crystal; space group; case; method; result
Zn2Ni3CdMg2; Immm, No. 71; on the lattice of Mg2CdPd3Zn2; r2SCAN; N(E) within ~0.2 eV of EF 0.391 states/eV per atom
RbAgSb2S4; C2; -; r2SCANh+SOC; V/N 30.7 Å³ per atom